With r2SCAN, we obtain for MoSiC₂ in #115 (under 2.5 GPa) a (V − V0)/V0 of -1.143 %.
Calculations on Ge₄SnSTe₄ in #166 (under 0.5 GPa) with r2SCAN yield a (V − V0)/V0 of -0.931 %.
Calculations on Mo₃Se₄Te₂ in #156 (under 3 GPa) with HSE06+D3 yield a (V − V0)/V0 of -6.355 %.
With HSE06, we obtain for CaSn2S3 in P-3m1 (at 3 GPa) a (V − V0)/V0 of -4.558 %.